Computed values

With PBE0-D3(BJ)/SMD//B3LYP-D4, we obtain for the aqueous cleavage of the Si-N bond of Si(NH2)2F-N(SiH3)2 (a cluster model of silicon nitride) by H2PO4⁻ (3 further explicit waters, etchant at 1 mol/L, associative path) (remark: this method missed its lab check; probably overstates the barrier, as another protonated group would leave first; ωB97M-V's Si-N barriers are far below those from measured etch rates) a Gibbs energy barrier at 25 °C (largest rise from the reactants or any minimum reached first) of 50.4 kJ/mol and a log10 of the Eyring rate per bond in s⁻¹ (25 °C, 1 mol/L of etchant) of 4.0.
Calculations on the breaking of the Si-N bond by HF₂⁻(aq) in SiN_x modeled as the cluster SiF₃-N(SiH₃)₂ (4 extra explicit H2O, [etchant] = 1 M, associative alternative to the lowest pathway found) with r2SCAN-D4/SMD//B3LYP-D4 (remark: this method missed its lab check; ωB97M-V's Si-N barriers are far below those from measured etch rates) yield a Gibbs energy barrier at 25 °C (largest rise from the reactants or any minimum reached first) of 35.5 kJ/mol.
With LC-ωPBE-D3(BJ)/SMD//B3LYP-D4, we obtain for the cleavage of the Si–O bond in the Zr silicate model cluster SiF₃-OZr(OH)₃ by aqueous H₃PO₄ (3 extra explicit H2O, [etchant] = 1 M, associative pathway) (remark: this method missed its lab check; rough, as its top isn't a saddle; the metal has fewer neighbors than in many solids, so may react far more easily than its film; the metal may hold too few waters; forms with a further bridge, which can be much lower, were left out) a Gibbs energy barrier at 25 °C (largest rise from the reactants or any minimum reached first) of 64.0 kJ/mol and a log10 of the Eyring rate per bond in s⁻¹ (25 °C, 1 mol/L of etchant) of 1.6.
With PBE0-D3(BJ)/SMD//B3LYP-D4, we obtain for the aqueous cleavage of the Ti-N bond of Ti(NH2)3-NHTi(NH2)3 (a cluster model of a nitrogen-rich nitride of Ti) by H3PO4 (3 further explicit waters, etchant at 1 mol/L, an alternative to the lowest path found, a path on which the metal first binds the new group) (remark: this method missed its lab check; the metal has fewer neighbors than in many solids, so may react far more easily than its film; the metal may hold too few waters; ωB97M-V's barriers on metals are below measured ones; forms with a further bridge, which can be much lower, were left out) a Gibbs energy barrier at 25 °C (largest rise from the reactants or any minimum reached first) of 59.9 kJ/mol.